{"formula": "N on O's site in amorphous In-Ga oxide (In:Ga = 1:2)", "case": "at an O site originally bonded to Ga at 1.94 Å, Ga at 1.97 Å, In at 2.19 Å, Fermi level at the conduction band minimum, against ½N2 and ½O2", "xc": "r2SCAN meta-GGA", "remark": "a learned potential made the glass; not checked against measurements, and a related check on crystals missed; one site in one model", "E^f (q = +1) [eV]": 5.77, "E^f (q = -1) [eV]": 4.19}
{"formula": "N on O's site in amorphous Ga-Zn oxide (Ga:Zn = 1:5)", "case": "at an O site originally bonded to Zn at 1.90 Å, Zn at 1.95 Å, Zn at 1.99 Å, Zn at 2.06 Å, Fermi level at the conduction band minimum, against ½N2 and ½O2", "xc": "HSE06 (relaxed in HSE06)", "remark": "a learned potential made the glass; not checked against measurements, and a related check on crystals missed; one site in one model", "E^f (q = +1) [eV]": 6.02, "E^f (q = 0) [eV]": 4.58, "E^f (q = -1) [eV]": 3.51}